Calculated properties

[PBEsol] Ni3Pt(11-20) in No. 166, 3.9-Å-thick slab: surface energy = 2.42 J/m²
[PBEsol] GaIrYLa(010) in No. 38, 10.4-Å-thick slab: surface energy = 1.07 J/m²
[PBEsol] CaBi in P63/mmc, (10-10) surface, 8.4 Å film: surface energy = 0.54 J/m²
[PBEsol] Ru3VSi2(110) in No. 123, 8.2-Å-thick slab: surface energy = 2.22 J/m²
[N12] Sc2Se3(001) in No. 70, 5.7-Å-thick slab (remark: doubtful: it includes the strain energy of another functional's geometry): surface energy = 0.41 J/m²
[HSE06] OsSrO3(001) in No. 12, 16.4-Å-thick slab (remark: doubtful: it includes the strain energy of another functional's geometry): surface energy = 0.68 J/m²
[SevenNet-0 (machine-learned potential)] CuAgLaGe2(100) in No. 119, 6.4-Å-thick slab: surface energy = 0.93 J/m²
[r2SCAN] Ti4C2SbP(11-20) in No. 187, 7.9-Å-thick slab: surface energy = 1.96 J/m²
[HSE06] MoHf5N6(10-10) in No. 189, 9.2-Å-thick slab (remark: doubtful: it includes the strain energy of another functional's geometry): surface energy = 2.64 J/m²
[LAK] La2MgO4(110) in No. 64, 10.0-Å-thick slab (remark: doubtful: it includes the strain energy of another functional's geometry): surface energy = 1.46 J/m²
[r2SCAN] Ti4AgAl5 in P4/mmm, (110) surface, 4.0 Å film: surface energy = 1.66 J/m²
[r2SCAN] GaSb(0001) in No. 166, 14.2-Å-thick slab: surface energy = 0.72 J/m²
[r2SCAN] Ga2Ni4La2Ca(010) in No. 12, 6.2-Å-thick slab: surface energy = 1.24 J/m²
[HSE06] ZnLa2Ca(001) in No. 71, 12.3-Å-thick slab (remark: doubtful: it includes the strain energy of another functional's geometry): surface energy = 0.98 J/m²
[PBEsol] IrO2 in P42/mnm, (100) surface, 6.7 Å film: surface energy = 2.25 J/m²
[PBEsol] PbGeTeO6(11-20) in No. 149, 5.1-Å-thick slab: surface energy = 0.77 J/m²
[WC] AuCs2H5(100) in No. 107, 9.3-Å-thick slab (remark: doubtful: it includes the strain energy of another functional's geometry): surface energy = 0.14 J/m²
[HSE06] Mg2B(11-20) in No. 164, 9.4-Å-thick slab (remark: doubtful: it includes the strain energy of another functional's geometry): surface energy = 1.25 J/m²
[r2SCAN] Pt2YBaP2(11-20) in No. 164, 6.2-Å-thick slab: surface energy = 1.17 J/m²
[SevenNet-0 (machine-learned potential)] RhCo8 in I4/mmm, (100) surface, 3.7 Å film: surface energy = 2.69 J/m²
[BEEF-vdW] NiCoZr2Sb2(110) in No. 122, 6.4-Å-thick slab (remark: doubtful: it includes the strain energy of another functional's geometry): surface energy = 1.37 J/m²
[SG4] Cu6Y2Ca(10-10) in No. 191, 18.8-Å-thick slab (remark: doubtful: it includes the strain energy of another functional's geometry): surface energy = 1.43 J/m²
[PET-OMat-S (machine-learned potential)] BiSn2AgNi3(010) in No. 8, 8.3-Å-thick slab: surface energy = 0.84 J/m²
[PBEsol] RhPdZnAl in P4mm, (110) surface, 4.3 Å film: surface energy = 1.81 J/m²
[MACE-MPA-0 (machine-learned potential)] MnTaTi2(110) in No. 123, 12.6-Å-thick slab: surface energy = 1.95 J/m²
[r2SCAN+SOC] AlZr4C2Sb(11-20) in No. 187, 8.3-Å-thick slab (remark: doubtful: it includes the strain energy of another functional's geometry): surface energy = 1.76 J/m²
[PET-OMAD-S (machine-learned potential)] W2B3(010) in No. 44, 12.3-Å-thick slab: surface energy = 3.40 J/m²
[HSE12] AlCu3Ag2(001) in No. 10, 13.1-Å-thick slab (remark: doubtful: it includes the strain energy of another functional's geometry): surface energy = 1.13 J/m²
[vdW-DF-cx] Ag3Au2(001) in No. 12, 4.5-Å-thick slab (remark: doubtful: it includes the strain energy of another functional's geometry): surface energy = 1.50 J/m²
[PET-OMat-S (machine-learned potential)] SrNiSi2 in R3m, (11-20) surface, 7.8 Å film: surface energy = 0.79 J/m²
[BLYP] Zn2Cu2Ca(100) in No. 139, 4.1-Å-thick slab (remark: doubtful: it includes the strain energy of another functional's geometry): surface energy = 0.89 J/m²
[PBEsol] Zn4Pd5Sc(110) in No. 123, 9.0-Å-thick slab: surface energy = 1.24 J/m²